Computed values

Mg3CuAl3Ge2 [P31m] | DFT (LDA) | density of electronic states g(E) within roughly 0.4 eV on either side of the Fermi level: 0.272 states/eV per atom
CdSnZn2O4 [Pm] | r2SCAN+D3(BJ) | unit-cell parameter a: 4.819 angstrom | unit-cell parameter b: 3.343 angstrom | c-axis length: 7.218 angstrom
Rh4NiPt3Ge4 [P-43m] | hybrid DFT (HSE06) | computed energy gap: 0.00 eV
K4H3F [I4/mmm], neutral F vacancy, 32-atom cell, from the pure elements | DFT-PBEsol | ΔEf: 6.06 eV
AuZnGe [F-43m] | DFT-PBEsol | density of electronic states g(E) within roughly 0.4 eV on either side of the Fermi level: 0.275 states/eV per atom
LaMnRuP2 [I-4m2], neutral La vacancy, 25-atom cell, from the pure elements | SevenNet-l3i5 (machine-learned potential) | ΔEf: 3.13 eV
NaAlSi [P4/nmm], neutral Si(Al) center, 24-atom supercell | DFT (r2SCAN) | density of electronic states g(E) within roughly 0.4 eV on either side of the Fermi level: 0.117 states/eV per atom
TaFeGe [P63mc], (11-20) surface, 8.1 Å film | DFT (r2SCAN) | surface energy: 1.90 J m-2
HfZrTi2Si8 [Pm], W(Ti) center (site 1 of 2), on 1 of 4 sublattice sites | DFT (r2SCAN) | density of electronic states g(E) within roughly 0.4 eV on either side of the Fermi level: 0.346 states/eV per atom
Sr2NiF6 [P-3m1] | DFT-PBEsol | second-order elastic constant C44: 39.52 GPa | maximum zone-centre vibrational frequency of the computational cell: 489.0 cm⁻¹ | largest local magnetic moment (spin contribution): 1.658 μ_B | νH: 0.313 | longitudinal acoustic velocity (polycrystalline average): 5.192 km s⁻¹ | isotropic aggregate VS: 2.710 km s⁻¹
WRu2Si [P4/mmm] | MACE-MPA-0 (machine-learned potential) | wavenumber of the lowest-lying optical phonon at the Brillouin zone centre (negative if imaginary): 93.93 cm⁻¹
BaCaMg [I4mm], Cu(Mg) center, on 1 of 9 sublattice sites | r2SCAN+SOC | density of electronic states g(E) within roughly 0.4 eV on either side of the Fermi level: 1.016 states/eV per atom
CrAl [Pnma] | DFT-PBEsol (remark: doubtful) | largest local magnetic moment (spin contribution): 0.413 μ_B
Ta3AlC2 [P63/mmc], Mg substituting for Al, 1 in 8 | HSEsol | density of electronic states g(E) within roughly 0.4 eV on either side of the Fermi level: 0.190 states/eV per atom
La5Zn3 [P4/mmm], Ga(Zn) center (site 1 of 2), on 1 of 12 sublattice sites | DFT (r2SCAN) | density of electronic states g(E) within roughly 0.4 eV on either side of the Fermi level: 1.005 states/eV per atom
tetragonal strontium molybdate(VI), Ti(Mo) center, on 1 of 4 sublattice sites | DD-r2SCANH | computed E_LUMO − E_HOMO: 3.631 eV | net spin magnetisation per cell: 2 μ_B | largest local magnetic moment (spin contribution): 0.804 μ_B